Relaxed structures from a DFT study of an As vacancy near the interface of pseudomorphic In0.5Ga0.5As on InP(001)

They can include metastable forms and reference structures, such as a clean host or a free molecule. Learned potentials proposed many of the starting structures, and made any amorphous part.

A periodic cell (As111Ga48In144P80, charge +1), relaxed in HSE06:
383
Lattice="11.8138 11.8138 0 -11.8138 11.8138 0 0 0 35.5036" pbc="T T T"
As -1.535 1.581 0.747
As 4.37 7.491 0.747
As 1.533 10.26 0.749
As 7.439 10.258 0.746
As 4.367 13.397 0.748
As -4.374 16.168 0.748
As 7.44 16.166 0.749
As -1.539 19.303 0.747
As 1.534 22.072 0.748
As 1.538 4.355 0.751
As -7.448 7.491 0.754
As -1.534 7.493 0.753
As -4.374 10.272 0.76
As -7.441 13.399 0.75
As -1.542 13.401 0.755
As 1.527 16.168 0.753
In 0.003 0.017 2.178
Ga -2.951 2.971 2.227
Ga 2.962 2.975 2.233
In -5.909 5.922 2.18
In 0.01 5.93 2.182
In 5.908 5.927 2.179
Ga -8.867 8.878 2.237
Ga -2.948 8.887 2.233
Ga 2.955 8.879 2.23
Ga 8.857 8.876 2.228
In -5.904 11.848 2.197
In -0.002 11.832 2.18
In 5.905 11.829 2.176
Ga -2.958 14.791 2.24
Ga 2.948 14.783 2.231
In -0.009 17.738 2.186
As -1.592 4.475 3.67
As 4.315 4.48 3.683
As -4.312 7.386 3.667
As 1.606 7.383 3.685
As -7.504 10.38 3.678
As -1.592 10.384 3.686
As 4.306 10.383 3.676
As 10.214 10.379 3.672
As -10.211 13.285 3.672
As -4.318 13.311 3.702
As 1.59 13.286 3.679
As 7.502 13.285 3.671
As -1.61 16.296 3.691
As 4.303 16.287 3.676
As -4.312 19.195 3.678
As 1.583 19.195 3.685
In 0.015 2.983 5.109
Ga -2.943 5.944 5.143
In -5.908 8.879 5.121
In 0.016 8.89 5.131
In 5.904 8.882 5.116
In -0.01 14.786 5.12
In 5.901 14.782 5.112
In -0.019 20.694 5.13
Ga 2.968 5.935 5.173
Ga -8.852 11.841 5.16
Ga -2.957 11.841 5.165
Ga 2.947 11.834 5.164
Ga 8.861 11.836 5.153
In -5.898 14.832 5.161
Ga -2.967 17.749 5.183
Ga 2.944 17.74 5.163
As 1.595 4.447 6.613
As -4.33 4.469 6.578
As -1.576 7.415 6.609
As 4.335 7.426 6.633
As -10.223 10.341 6.606
As -4.319 10.344 6.61
As 1.601 10.353 6.638
As 7.488 10.356 6.609
As -7.482 13.324 6.615
As -1.599 13.331 6.619
As 4.313 13.325 6.612
As 10.238 13.325 6.599
As 1.571 16.26 6.613
As -1.61 19.241 6.644
As 4.317 19.222 6.612
As -4.344 16.326 6.686
Ga -2.932 3.031 8.017
In 0.035 0.045 8.053
Ga 2.978 2.992 8.075
In -5.911 5.925 8.078
In 0.018 5.941 8.074
Ga -8.86 8.875 8.084
Ga -2.951 8.875 8.077
Ga 2.983 8.887 8.115
Ga 8.803 8.879 8.105
In -5.899 11.831 8.074
In -0.017 11.832 8.074
In 5.869 11.801 8.064
Ga -2.967 14.803 8.089
Ga 2.933 14.785 8.078
In -0.018 17.738 8.081
In 5.922 6.046 8.197
As -1.579 4.455 9.538
As -4.313 7.392 9.543
As -7.486 10.346 9.543
As 10.245 10.342 9.541
As -10.196 13.316 9.545
As 1.561 13.318 9.541
As 7.45 13.388 9.461
As 4.307 16.257 9.54
As 4.332 4.467 9.563
As 1.6 7.409 9.558
As -1.593 10.346 9.55
As 4.351 10.349 9.615
As -4.314 13.305 9.552
As -1.619 16.288 9.565
As 1.582 19.209 9.551
As 7.438 7.598 9.753
Ga 9.133 12.164 10.682
In 0.048 3.009 10.995
Ga -2.951 5.92 11.009
Ga 2.985 5.956 11.019
In -5.901 8.866 11.016
In 0.001 8.878 11.026
Ga -8.828 11.835 11.003
Ga -2.956 11.82 11.015
Ga 2.936 11.847 10.99
In -5.903 14.78 11.017
In -0.029 14.785 11.017
In 5.868 14.788 11.043
Ga 2.951 17.727 11.015
Ga -3.009 17.753 11.018
In 0.041 20.708 11.045
In 6.006 9.258 11.412
As -4.321 4.438 12.472
As 1.611 4.472 12.496
As -1.586 7.379 12.482
As 4.359 7.44 12.483
As -10.17 10.346 12.486
As -4.319 10.346 12.485
As 1.599 10.345 12.485
As 4.357 13.22 12.484
As -7.48 13.291 12.49
As -1.586 13.28 12.489
As 10.266 13.307 12.49
As 1.612 16.218 12.474
As -4.32 16.254 12.499
As -1.543 19.163 12.476
As 4.334 19.182 12.48
In 5.999 11.415 13.582
Ga 2.95 2.948 13.934
In 5.865 5.886 13.949
Ga -8.828 8.841 13.947
Ga -2.956 8.855 13.935
In -11.774 11.781 13.946
Ga 2.985 14.719 13.93
Ga 8.804 14.735 13.93
Ga -2.951 14.755 13.939
In -0.031 5.888 13.976
Ga 2.933 8.824 13.957
In -5.901 11.81 13.976
In 0.002 11.796 13.966
In 0.051 17.665 13.997
In 5.911 17.71 13.975
Ga -2.684 20.322 14.264
As 7.44 13.097 15.213
As -1.627 4.363 15.406
As 4.299 4.393 15.43
As -4.308 7.394 15.418
As 1.563 7.379 15.429
As -7.492 10.307 15.426
As -1.599 10.305 15.419
As 4.339 10.298 15.359
As 10.239 10.312 15.429
As -10.228 13.303 15.417
As -4.308 13.307 15.426
As 1.607 13.289 15.412
As -1.584 16.196 15.43
As 4.326 16.186 15.406
As 1.625 19.196 15.425
As -4.361 19.124 15.509
Ga 2.981 11.786 16.831
Ga 8.803 11.797 16.84
In 5.922 14.627 16.794
In -0.02 2.935 16.912
Ga -2.97 5.871 16.857
Ga 2.931 5.89 16.866
In -5.897 8.846 16.919
In -0.019 8.842 16.921
In 5.865 8.873 16.933
Ga -8.861 11.801 16.86
Ga -2.951 11.801 16.866
In -5.913 14.75 16.916
In 0.02 14.735 16.919
Ga -2.933 17.642 16.926
Ga 2.979 17.683 16.871
In 0.035 20.631 16.94
As -4.397 4.429 18.273
As 1.52 4.498 18.346
As -1.553 7.26 18.341
As 4.36 7.266 18.348
As -4.367 10.417 18.349
As 1.55 10.405 18.323
As -7.449 13.183 18.347
As -1.527 13.179 18.349
As 4.382 13.164 18.327
As 10.251 13.165 18.316
As 1.546 16.313 18.347
As 4.382 19.084 18.343
As -10.273 10.417 18.351
As 7.439 10.402 18.351
As -4.379 16.289 18.381
As -1.528 19.082 18.359
In -2.957 8.837 19.905
In 2.945 8.842 19.907
In 0.017 11.787 19.941
In 11.793 11.795 19.942
In -8.87 14.75 19.907
In -2.942 14.73 19.927
In 2.969 14.739 19.895
In 8.848 14.743 19.889
In 5.917 17.659 19.913
In 2.962 20.649 19.908
In -2.953 20.652 19.915
In -0.011 5.889 19.951
In -5.908 11.797 19.951
In 5.904 11.794 19.956
In -5.914 17.707 19.961
In 0.015 17.695 19.962
P 1.456 1.477 21.392
P -1.483 4.383 21.39
P -4.444 7.363 21.376
P 1.463 7.386 21.399
P 7.375 7.388 21.407
P -7.378 10.299 21.399
P -1.466 10.296 21.392
P 4.433 10.296 21.401
P -4.44 13.287 21.41
P 1.479 13.291 21.393
P 7.376 13.292 21.4
P -7.386 16.205 21.403
P -1.466 16.205 21.407
P 4.441 16.198 21.394
P 1.476 19.202 21.405
P -1.474 22.112 21.404
In -0.008 2.937 22.893
In -2.958 5.887 22.854
In 2.948 5.893 22.862
In -5.904 8.829 22.882
In -0.002 8.845 22.898
In 5.904 8.847 22.902
In -8.867 11.799 22.855
In -2.948 11.79 22.86
In 2.955 11.798 22.863
In 8.857 11.8 22.865
In 0.01 14.747 22.896
In 5.909 14.749 22.899
In -5.909 14.753 22.899
In -2.951 17.704 22.865
In 2.962 17.7 22.858
In 0.003 20.659 22.9
P 1.474 4.423 24.346
P -1.488 7.36 24.345
P -4.428 10.32 24.34
P 1.479 10.331 24.35
P -7.395 13.269 24.346
P -1.48 13.269 24.346
P 1.486 16.237 24.348
P 4.426 19.175 24.348
P 4.42 7.364 24.351
P -10.333 10.333 24.351
P 7.386 10.332 24.354
P 4.424 13.27 24.352
P 10.328 13.271 24.352
P -4.427 16.239 24.35
P 7.387 16.237 24.351
P -1.482 19.179 24.351
In -0.004 5.897 25.824
In -2.955 8.847 25.823
In 2.952 8.851 25.827
In -5.907 11.799 25.816
In 0.001 11.804 25.826
In 5.907 11.805 25.83
In -8.863 14.757 25.822
In -2.951 14.756 25.822
In 2.956 14.758 25.828
In 8.859 14.758 25.828
In -5.908 17.712 25.826
In 0.004 17.71 25.824
In 5.908 17.71 25.827
In -2.952 20.665 25.827
In 2.956 20.663 25.823
In 0 23.619 25.827
P -1.479 4.424 27.3
P -4.433 7.376 27.299
P 1.47 7.376 27.297
P -7.383 10.33 27.295
P -1.479 10.329 27.295
P 4.428 10.331 27.299
P -10.341 13.285 27.298
P -4.434 13.28 27.29
P 1.474 13.284 27.298
P 7.38 13.285 27.301
P -7.386 16.237 27.295
P -1.476 16.237 27.294
P 4.431 16.238 27.3
P -4.434 19.191 27.297
P 1.476 19.191 27.297
P -1.477 22.145 27.299
In 0 2.951 28.773
In -2.954 5.904 28.776
In 2.952 5.903 28.771
In -5.906 8.857 28.772
In -0.002 8.857 28.772
In 5.907 8.857 28.772
In -8.859 11.81 28.771
In -2.955 11.81 28.77
In 2.953 11.811 28.774
In 8.861 11.812 28.774
In -5.907 14.761 28.766
In 0 14.764 28.771
In 5.908 14.766 28.776
In -2.952 17.717 28.77
In 2.955 17.718 28.774
In 0.003 20.671 28.772
P -1.483 1.485 30.248
P 1.48 4.424 30.246
P -7.39 7.392 30.248
P -1.485 7.392 30.249
P 4.422 7.391 30.244
P -10.332 10.33 30.246
P -4.427 10.331 30.246
P 1.478 10.331 30.246
P 7.387 10.33 30.246
P -7.39 13.297 30.244
P -1.485 13.297 30.243
P 4.422 13.299 30.248
P -4.427 16.236 30.241
P 1.48 16.237 30.245
P -1.483 19.204 30.244
P -4.427 4.426 30.251
In 0.003 0.004 31.701
In -2.952 2.958 31.74
In 2.955 2.957 31.736
In -5.906 5.914 31.706
In 0 5.911 31.701
In 5.908 5.909 31.696
In -8.858 8.865 31.739
In -2.955 8.866 31.741
In 2.953 8.864 31.735
In 8.862 8.863 31.735
In -5.906 11.818 31.7
In -0.002 11.818 31.7
In 5.907 11.818 31.7
In -2.953 14.771 31.734
In 2.952 14.772 31.739
In 0.001 17.724 31.7
P -1.471 4.46 33.199
P 4.436 4.458 33.193
P -4.439 7.374 33.204
P 1.469 7.37 33.196
P -7.377 10.366 33.199
P -1.474 10.368 33.198
P 4.433 10.365 33.194
P 10.342 10.364 33.194
P -10.343 13.277 33.197
P -4.437 13.278 33.194
P 1.466 13.277 33.197
P 7.376 13.276 33.196
P -1.473 16.272 33.194
P 4.432 16.273 33.199
P -4.438 19.182 33.192
P 1.469 19.183 33.196
In 0.004 2.966 34.648
In 0.001 8.872 34.646
In 5.907 8.87 34.642
In -5.905 14.779 34.645
In -0.003 14.778 34.648
In 5.907 14.777 34.646
In 0 20.684 34.645
In -2.951 5.92 34.697
In 2.956 5.918 34.691
In -5.906 8.877 34.658
In -8.857 11.826 34.695
In -2.954 11.829 34.695
In 2.952 11.824 34.692
In 8.862 11.823 34.691
In -2.954 17.731 34.69
In 2.951 17.731 34.696

A periodic cell (As111Ga48In144P80, net moment 1 μB), relaxed in HSE06:
383
Lattice="11.8138 11.8138 0 -11.8138 11.8138 0 0 0 35.5036" pbc="T T T"
As 4.371 7.49 0.75
As -1.54 19.302 0.749
As -1.536 1.581 0.751
As 1.538 4.354 0.753
As -7.449 7.491 0.753
As -1.533 7.492 0.755
As -4.374 10.273 0.759
As 1.534 10.259 0.752
As 7.439 10.259 0.75
As -7.442 13.399 0.752
As -1.542 13.4 0.755
As 4.367 13.396 0.751
As -4.375 16.168 0.751
As 1.526 16.169 0.754
As 7.44 16.165 0.752
As 1.531 22.073 0.75
In -0.001 0.015 2.188
Ga -2.952 2.969 2.236
Ga 2.96 2.973 2.24
In -5.909 5.924 2.184
In 0.009 5.928 2.191
In 5.909 5.928 2.188
Ga -8.868 8.878 2.239
Ga -2.949 8.887 2.235
Ga 2.957 8.878 2.238
Ga 8.858 8.876 2.236
In -5.905 11.847 2.201
In -0.003 11.831 2.184
In 5.906 11.83 2.186
Ga -2.959 14.79 2.243
Ga 2.948 14.784 2.234
In -0.01 17.738 2.192
As -1.592 4.473 3.675
As 4.315 4.478 3.687
As -4.311 7.388 3.667
As 1.606 7.382 3.689
As -7.506 10.38 3.678
As -1.592 10.383 3.688
As 4.31 10.38 3.682
As 10.212 10.379 3.68
As -10.213 13.286 3.677
As -4.319 13.311 3.704
As 1.59 13.286 3.679
As 7.503 13.284 3.679
As -1.612 16.294 3.692
As 4.302 16.287 3.675
As -4.313 19.197 3.684
As 1.582 19.198 3.686
In 0.008 2.975 5.123
Ga -2.949 5.942 5.149
In -5.909 8.879 5.123
In 0.017 8.889 5.139
In 5.914 8.892 5.136
In -0.01 14.787 5.123
In 5.903 14.788 5.12
In -0.015 20.697 5.143
Ga 2.968 5.933 5.183
Ga -8.858 11.835 5.168
Ga -2.957 11.839 5.17
Ga 2.949 11.835 5.168
Ga 8.857 11.831 5.173
In -5.899 14.83 5.169
Ga 2.944 17.741 5.164
Ga -2.965 17.751 5.189
As 1.592 4.444 6.617
As -4.323 4.465 6.584
As -1.576 7.411 6.611
As 4.338 7.425 6.637
As -4.32 10.343 6.613
As -10.232 10.354 6.619
As 1.604 10.352 6.64
As 7.491 10.357 6.633
As -7.485 13.321 6.617
As -1.597 13.329 6.621
As 4.313 13.325 6.608
As 10.235 13.322 6.609
As 1.57 16.261 6.612
As -1.611 19.24 6.644
As 4.317 19.224 6.611
As -4.345 16.327 6.689
Ga -2.95 3.004 8.046
In -0.004 0.028 8.092
Ga 2.97 2.983 8.084
In -5.91 5.923 8.073
In 0.013 5.934 8.086
Ga -8.866 8.877 8.08
Ga -2.951 8.871 8.082
Ga 2.992 8.89 8.124
Ga 8.848 8.897 8.137
In -5.903 11.828 8.079
In -0.011 11.833 8.078
In 5.894 11.849 8.086
Ga -2.966 14.804 8.093
Ga 2.938 14.789 8.075
In -0.015 17.744 8.082
In 5.924 6.048 8.208
As -1.581 4.447 9.541
As -4.312 7.387 9.546
As -7.492 10.345 9.546
As -10.206 13.312 9.547
As 1.568 13.318 9.541
As 7.499 13.356 9.496
As 4.306 16.263 9.538
As 4.328 4.464 9.562
As 1.605 7.405 9.559
As -1.589 10.344 9.551
As 4.364 10.361 9.605
As 10.2 10.387 9.576
As -4.314 13.303 9.553
As -1.617 16.29 9.566
As 1.582 19.213 9.554
As 7.445 7.599 9.753
In 0.015 2.974 11.01
Ga -2.954 5.904 11.014
Ga 2.98 5.945 11.03
In -5.903 8.862 11.012
In 0.007 8.873 11.027
Ga -8.845 11.829 11.007
Ga -2.954 11.817 11.014
Ga 2.95 11.846 10.992
Ga 8.743 11.838 11.035
In -5.908 14.777 11.018
In -0.024 14.785 11.014
In 5.891 14.77 10.993
Ga 2.951 17.73 11.01
Ga -3.009 17.757 11.024
In 0.009 20.732 10.999
In 6.013 9.263 11.407
As -4.317 4.416 12.471
As 1.601 4.457 12.486
As -1.584 7.374 12.48
As 4.357 7.437 12.474
As -10.199 10.346 12.483
As -4.319 10.342 12.484
As 1.606 10.343 12.483
As 4.375 13.226 12.47
As -7.485 13.288 12.489
As -1.582 13.279 12.487
As 10.232 13.283 12.451
As 1.618 16.216 12.473
As -4.322 16.25 12.498
As -1.534 19.165 12.47
As 4.334 19.182 12.481
In 6.037 11.412 13.537
In 0.014 0.012 13.922
Ga 2.946 2.952 13.931
In 5.865 5.891 13.943
Ga -8.84 8.849 13.931
Ga -2.952 8.851 13.931
Ga 2.999 14.712 13.921
Ga 8.85 14.71 13.915
Ga -2.951 14.754 13.936
In -0.022 5.883 13.97
Ga 2.948 8.828 13.958
In -5.903 11.809 13.97
In 0.009 11.795 13.962
In 0.053 17.666 13.989
In 5.921 17.699 13.958
Ga -2.675 20.327 14.255
As 7.449 13.096 15.204
As 4.352 10.317 15.347
As -1.625 4.369 15.406
As 4.302 4.396 15.428
As -4.308 7.39 15.413
As 1.569 7.38 15.425
As -7.495 10.305 15.421
As -1.595 10.305 15.416
As 10.247 10.317 15.422
As -10.224 13.301 15.416
As -4.307 13.304 15.424
As 1.614 13.288 15.409
As -1.582 16.196 15.427
As 4.331 16.186 15.401
As 1.627 19.196 15.42
As -4.357 19.13 15.502
Ga 2.985 11.778 16.826
Ga 8.803 11.793 16.828
In 5.928 14.62 16.78
In -0.016 2.938 16.903
Ga -2.967 5.87 16.852
Ga 2.933 5.891 16.863
In -5.898 8.844 16.908
In -0.015 8.839 16.915
In 5.862 8.88 16.919
Ga -8.86 11.803 16.854
Ga -2.949 11.799 16.862
In 0.023 14.734 16.91
In -5.912 14.75 16.91
Ga -2.933 17.646 16.918
Ga 2.981 17.682 16.861
In 0.035 20.635 16.928
As -4.397 4.427 18.267
As 1.522 4.498 18.345
As -1.552 7.262 18.34
As 4.364 7.269 18.344
As -10.271 10.417 18.348
As -4.368 10.414 18.345
As 1.549 10.405 18.323
As 7.44 10.4 18.348
As -7.447 13.183 18.346
As -1.525 13.179 18.345
As 4.383 13.165 18.323
As 10.252 13.165 18.309
As 1.547 16.313 18.343
As 4.383 19.084 18.339
As -4.377 16.291 18.377
As -1.526 19.083 18.355
In -0.009 5.889 19.946
In -2.956 8.837 19.9
In 2.947 8.841 19.901
In -5.906 11.797 19.946
In 0.017 11.787 19.938
In 5.905 11.794 19.948
In 11.793 11.796 19.933
In -2.94 14.731 19.92
In 2.971 14.739 19.888
In 8.85 14.742 19.88
In -8.868 14.751 19.902
In 5.918 17.657 19.905
In 2.962 20.649 19.901
In -2.953 20.653 19.908
In -5.912 17.708 19.954
In 0.016 17.695 19.954
P 1.457 1.477 21.39
P -1.483 4.383 21.387
P -4.444 7.362 21.374
P 1.464 7.386 21.398
P 7.377 7.388 21.405
P -7.378 10.298 21.397
P -1.467 10.297 21.392
P 4.434 10.297 21.399
P -4.438 13.288 21.408
P 1.48 13.293 21.391
P 7.377 13.293 21.396
P -7.384 16.206 21.401
P -1.464 16.206 21.404
P 4.441 16.199 21.392
P 1.476 19.202 21.403
P -1.473 22.113 21.401
In -2.957 5.887 22.849
In -0.008 2.937 22.888
In 2.949 5.893 22.858
In -5.904 8.829 22.878
In -0.002 8.845 22.894
In 5.905 8.848 22.898
In -8.866 11.798 22.85
In -2.948 11.791 22.858
In 2.956 11.798 22.858
In 8.858 11.8 22.859
In 0.011 14.748 22.892
In 5.91 14.75 22.894
In -5.908 14.754 22.895
In -2.95 17.705 22.86
In 2.962 17.701 22.854
In 0.003 20.66 22.895
P 1.474 4.423 24.345
P -1.488 7.361 24.343
P 4.421 7.364 24.349
P -10.333 10.333 24.349
P -4.428 10.32 24.339
P 1.48 10.332 24.348
P -7.395 13.27 24.344
P -1.48 13.27 24.346
P -4.427 16.239 24.349
P 1.486 16.238 24.347
P 7.387 16.238 24.349
P -1.481 19.18 24.35
P 4.426 19.176 24.347
P 7.387 10.333 24.352
P 4.425 13.271 24.35
P 10.328 13.272 24.35
In -0.004 5.897 25.822
In -2.955 8.847 25.821
In 2.952 8.852 25.824
In -5.907 11.799 25.814
In 0.001 11.804 25.825
In 5.907 11.806 25.827
In -8.864 14.757 25.82
In -2.951 14.756 25.82
In 2.956 14.758 25.825
In 8.859 14.759 25.826
In -5.908 17.712 25.824
In 0.004 17.711 25.822
In 5.908 17.71 25.825
In -2.952 20.666 25.825
In 2.956 20.664 25.821
In -0.001 23.619 25.825
P 1.473 1.471 27.297
P -1.479 4.425 27.299
P -4.434 7.377 27.299
P 1.471 7.377 27.296
P 7.38 7.378 27.296
P -7.383 10.33 27.295
P -1.479 10.329 27.294
P 4.428 10.331 27.298
P -4.435 13.28 27.29
P 1.474 13.284 27.297
P 7.38 13.286 27.301
P -7.387 16.237 27.294
P -1.476 16.237 27.294
P 4.431 16.238 27.3
P 1.475 19.191 27.297
P -1.477 22.146 27.299
In 0 2.951 28.773
In -2.954 5.904 28.776
In 2.952 5.903 28.77
In -5.907 8.857 28.772
In -0.002 8.857 28.772
In 5.907 8.858 28.772
In -8.86 11.81 28.771
In -2.955 11.81 28.769
In 2.953 11.811 28.774
In 8.861 11.812 28.774
In -5.907 14.762 28.766
In 0 14.764 28.771
In 5.907 14.766 28.776
In -2.953 17.717 28.77
In 2.954 17.719 28.774
In 0.002 20.671 28.772
P -1.484 1.485 30.248
P 1.479 4.424 30.246
P -7.39 7.392 30.248
P -1.485 7.392 30.248
P 4.422 7.391 30.243
P -10.333 10.331 30.246
P -4.427 10.331 30.246
P 1.478 10.331 30.245
P 7.386 10.331 30.246
P -7.391 13.298 30.244
P -1.485 13.297 30.243
P 4.422 13.299 30.248
P -4.428 16.236 30.24
P 1.479 16.237 30.246
P -1.484 19.205 30.244
P -4.428 4.426 30.251
In 0.001 0.004 31.703
In -2.953 2.958 31.743
In 2.954 2.957 31.738
In -5.907 5.914 31.709
In 0 5.911 31.703
In 5.907 5.91 31.698
In -8.86 8.865 31.741
In -2.955 8.865 31.742
In 2.953 8.864 31.738
In 8.86 8.864 31.738
In -5.907 11.818 31.702
In -0.002 11.818 31.702
In 5.907 11.818 31.703
In -2.954 14.771 31.735
In 2.952 14.772 31.741
In -0.001 17.724 31.702
P -1.472 4.459 33.2
P 4.435 4.458 33.194
P -4.439 7.374 33.205
P 1.469 7.37 33.196
P -7.379 10.367 33.199
P -1.474 10.367 33.199
P 4.433 10.365 33.195
P 10.341 10.365 33.195
P -10.344 13.277 33.198
P -4.439 13.279 33.194
P 1.466 13.277 33.198
P 7.375 13.276 33.198
P -1.475 16.272 33.194
P 4.432 16.273 33.199
P -4.439 19.182 33.193
P 1.468 19.183 33.196
In 0.002 8.871 34.65
In 5.907 8.87 34.648
In -5.906 14.779 34.649
In 0.003 2.965 34.654
In -2.951 5.919 34.702
In 2.956 5.918 34.695
In -5.907 8.877 34.66
In -8.859 11.825 34.699
In -2.954 11.829 34.696
In 2.952 11.823 34.696
In 8.861 11.823 34.697
In -0.004 14.778 34.651
In 5.906 14.777 34.651
In -2.955 17.731 34.694
In 2.95 17.731 34.699
In -0.001 20.684 34.65
